crystal & symmetry & method & formation energy per atom [eV/atom] \\
\hline
N5 O1 Y8 & Cmmm & r²SCAN & -1.84 \\